crystal & space group & system & method & remark & result \\
\hline
CsFeMo2O8 & P-3 & neutral Li interstitial, 36-atom cell & r2SCAN+rVV10 & not the ground state & net spin moment of the cell 14 μB; largest spin moment on one atom 3.974 μB \\
La3Zn2 & I4/mmm & (001) surface, 9.5 Å film & PBEsol & - & work function 2.85 eV \\
CsK3Mg2Pb2 & Pm & - & r2SCAN & - & formation energy -0.23 eV per atom \\
SrMgZn intermetallic & - & (001) thin film, ~8 Å thick, indexed on the ordered crystal's axes, outermost Sr replaced by Ca & LDA+U & - & density of states within about 0.2 eV of the Fermi level 0.711 states/eV per atom \\